r2SCAN+rVV10 with HSE06 band edges predicts that a vacancy on the Te sublattice in Cu2HgSiTe3S in Cm (crystallographic site 2a located at 0.64, 0, 0.19) has an acceptor ionization energy (0/-1) of 0.57 eV and a charge-state transition level (0/-1) under the CBM of 0.22 eV. HSE06 hybrid DFT predicts that the AgGaTeSe(101) surface in I212121 (terminated by Te over Ga, from the bulk band edges) has an ionization energy of 5.7 eV. r2SCAN meta-GGA predicts that the MgTi5O10(101) surface in P21/m (terminated by 4 O over MgTiO2) has a WF of 3.4 eV. r2SCAN+rVV10 with HSE06 band edges gives interstitial Ru in 2H-WSe2 in P63/mmc a number of unpaired electrons (q = +2) of 0.00, a number of unpaired electrons (q = 0) of 2, a number of unpaired electrons (q = -1) of 1 and a number of unpaired electrons (q = -2) of 0.00. r2SCAN with HSE06 band edges gives a vacancy on the S sublattice in monoclinic NaSbS2 in C2/c a full width at half maximum of the emission band at room temperature for electron capture at charge +2 of 0.38 eV. HSE06 hybrid DFT gives Cd on Ga's site next to Cd on Ga's site in zinc-blende GaP in F-43m (remark: shallow levels aren't counted) a maximum stable charge of -1 e and a min. stable charge state of -2 e. r2SCAN meta-GGA gives the AuSn2(001) surface in Pbca (terminated by Sn over Au) a surface energy σ of 0.5 J/m². r2SCAN meta-GGA predicts that the K2Mn3S4(001) surface in P2/c (terminated by half a layer of KMn over S) has an out-of-plane displacement of outer manganese atoms (positive away from the slab centre) of -0.55 Å and an out-of-plane displacement of outer potassium atoms (positive away from the slab centre) of -0.10 Å. r2SCAN with HSE06 band edges gives Li on the Ca site in Ca2ZrTiSi2O10 in P-1 (remark: further charges may be stable) a charge-state transition level (+2/+1) referenced to the VBM of 0.76 eV, a charge-state transition level (+2/+1) under the CBM of 4.25 eV, a charge-state transition level (+1/0) referenced to the VBM of 0.96 eV, a donor ionization energy (+1/0) of 4.06 eV, an acceptor ionization energy (0/-1) of 1.11 eV and a charge-state transition level (0/-1) under the CBM of 3.91 eV. r2SCAN meta-GGA predicts that the ScRhAu2(100) surface in P4/mmm (terminated by half a layer of RhAu over ScAu) has a WF of 4.6 eV. r2SCAN meta-GGA gives the (110) surface of ScPd2Pb in Fm-3m (ending in ScPd2Pb over ScPd2Pb) a surface energy σ of 1.0 J/m². HSE06 hybrid DFT predicts that In on Hf's site next to Lu on Hf's site in monoclinic HfO2 in P21/c (remark: the host may rearrange around In_Hf–Lu_Hf(0)) has a total magnetisation (charge state 0) of 0 μB. r2SCAN meta-GGA gives the double perovskite LiSm2OsO6(001) surface (terminated by half a layer of Sm2O2 over 2 O, LiOs, 2 O, Sm2O2 and 2 O, from the bulk band edges) (remark: 4f levels left out) an electron affinity of 1.8 eV. RPA+ on HSE06's orbitals predicts that Fe interstitial migration in orthorhombic YF3 (q = 0, unpaired electrons: 2) (remark: The lowest form's or the saddle's largest moves, in the smaller cell and then in HSE06, add up to over 0.8 Å, so HSE06's value is less sure; this method missed its lab check) has a [0 1 0] migration barrier of 0.20 eV. r2SCAN meta-GGA predicts that the (011) surface of Y3VO7 in C2221 (ending in O over O, O and 3 O, from the bulk band edges) has an ionization energy of 6.4 eV. HSE06 hybrid DFT gives N on the Te site in Cd4TeSe3 in R3m an acceptor ionization energy (0/-1) of 0.09 eV and a charge-state transition level (0/-1) under the CBM of 0.83 eV. r2SCAN with HSE06 band edges predicts that Li on Ca's site in CaAl2O4 in P21/m (remark: further charges may be stable) has an E_ZPL (electron capture, initial charge 0) of 5.55 eV, a relaxation energy for electron capture in charge state 0 of 1.27 eV, an average phonon energy for electron capture in charge state 0 of 72 meV, a lower bound on the HR factor for electron capture at charge 0 of 17.5, a configuration-coordinate crossing-point barrier for electron capture by the 0 charge state of 3.62 eV and a peak photon energy emitted if electron capture by the 0 charge state is radiative of 4.28 eV. r2SCAN with HSE06 band edges gives N on the O site in BiSb3O9 in P21/m (4f position, fractional coordinates 0.27, 0.54, 0.47) a number of unpaired electrons (q = +3) of 0.00, a number of unpaired electrons (q = +1) of 0.00, a number of unpaired electrons (q = 0) of 1 and a number of unpaired electrons (q = -1) of 0.00. r2SCAN+rVV10 with HSE06 band edges gives As on the Al site in Ba3Al3As5 in R-3c (36f site, fractional coordinates 0.03, 0.48, 0.05) a number of unpaired electrons (q = +2) of 0.00, a number of unpaired electrons (q = +1) of 1, a number of unpaired electrons (q = 0) of 0.00, a number of unpaired electrons (q = -1) of 1 and a number of unpaired electrons (q = -2) of 0.00. r2SCAN meta-GGA gives the (001) surface of HfTiPd2Cu2In2 in P-4m2 (ending in half a plane of PdCu over TiIn and, on the other side, ending in half a plane of PdCu over HfIn) a γ_avg of 1.87 J/m² and a mean direction-averaged surface stress (tensile positive) of 2.0 N/m. HSE06 hybrid DFT predicts that Li on the Hg site in CuHg2AlTe4 in Pmn21 has an acceptor ionization energy (0/-1) of 0.03 eV and a charge-state transition level (0/-1) under the CBM of 0.98 eV. r2SCAN+rVV10 predicts that SrRhGe in P4/nmm has an E_exf per unit area of 54.0 meV Å⁻², an exfoliation energy of 155 meV atom⁻¹, a N(EF) of the monolayer of 0.84 per eV per atom, a Φ_monolayer of 2.71 eV and a net moment μ_net of the free-standing layer of 0.44 μB per formula unit. r2SCAN+rVV10 predicts that EuBr2F in P63/mmc has an E_exf per unit area of 13.7 meV Å⁻², an exfoliation energy of 49 meV atom⁻¹, a N(EF) of the monolayer of 0.85 per eV per atom, a Φ_monolayer of 7.90 eV and a net moment μ_net of the free-standing layer of 6 μB per formula unit. r2SCAN with HSE06 band edges predicts that F vacancy in rutile MgF2 in P42/mnm has a number of unpaired electrons (q = +1) of 0.00, a number of unpaired electrons (q = 0) of 1 and a number of unpaired electrons (q = -1) of 0.00. r2SCAN with HSE06 band edges gives interstitial Mg in ZB GaAs (growth conditions giving the lowest defect formation energy) a formation energy E_f of the defect with charge +2 for a Fermi level at the top of the valence band of 0.65 eV, a formation energy E_f of the defect with charge +1 for a Fermi level at the top of the valence band of 1.98 eV and a formation energy E_f of the defect with charge 0 for a Fermi level at the top of the valence band of 3.33 eV. In the lab, Hf (hcp, P63/mmc) shows a work function of 3.6 eV (polycrystal). r2SCAN meta-GGA gives the hcp Hf(0001) surface (terminated by Hf over Hf) a WF of 4.5 eV. r2SCAN+rVV10 with HSE06 band edges gives N on the Se site in YBiSe3 in P21/m (2e position (0.98, 0.25, 0.66), grown under conditions most conducive to this defect) (remark: further charges may be stable) a formation energy E_f of the defect with charge +1 for a Fermi level at the top of the valence band of 2.90 eV and a formation energy E_f of the defect with charge -1 for a Fermi level at the top of the valence band of 3.07 eV. r2SCAN meta-GGA predicts that the hexagonal WSi2(10-11) surface (terminated by half a layer of Si over Si, from the bulk band edges) has an ionization energy of 4.3 eV. r2SCAN+rVV10 gives the (001) surface of ZrSnBi in P4/nmm (ending in Bi over Zr) a WF of 4.5 eV. r2SCAN+rVV10 with HSE06 band edges gives As on the Ge site in Ge2TeSe in Pm (1b site (0.46, 0.5, 0.47)) (remark: further charges may be stable) a charge-state transition level (+1/-1) referenced to the VBM of 0.17 eV and a charge-state transition level (+1/-1) under the CBM of 0.03 eV. DD-RSH-CAM gives Cl on the O site in Ba2WO3F4 in Cc (crystallographic site 4a located at 0.06, 0.41, 0.18) a charge-state transition level (+1/0) referenced to the VBM of 4.61 eV, a donor ionization energy (+1/0) of 2.79 eV, an acceptor ionization energy (0/-1) of 6.64 eV and a charge-state transition level (0/-1) under the CBM of 0.76 eV. r2SCAN meta-GGA predicts that a configurationally random alloy of CuInxB1−xS2 (x = 0.75) in I-42d has an average In–S nearest-neighbor distance of 2.48 Å and an average B–S nearest-neighbor distance of 1.99 Å.